{"formula": "Cs2PbCl3I", "sg": "I4mm", "xc": "PET-OMAD-S (machine-learned potential)", "volume [Å³ per atom]": 40.8}
{"formula": "Ti2NbAl2", "sg": "Amm2", "case": "in the Ti2VAl2 lattice", "xc": "optB88-vdW", "density of states within about 0.2 eV of the Fermi level [states/eV per atom]": 0.853}